Simulation summary

r2SCAN+U run on jarosite-type KFe3(SeO4)2(OH)6 finished: gap slope with pressure = -22.6 meV/GPa, calculated gap slope with log volume = 1.10 eV, calculated least direct gap slope with log volume = 1.15 eV, log moment slope with log volume = 0.04, hydrostatic bulk modulus = 48.9 GPa
DFT-r2SCAN run on orthorhombic Sr4Pd3P (space group Pmm2) finished: permittivity at 633 nm (ε1) = 1.7, permittivity at 633 nm (ε2) = 9.8